Simulation summary

crystal  symmetry  theory  result
NiCo4Si10  I4/mmm  PBEsol  near-Fermi-level density of states (DOS, window half-width ≈ 0.4 eV) 0.277 states/eV per atom
Zr3HfS8  C222  PBE  volume 24 A^3/atom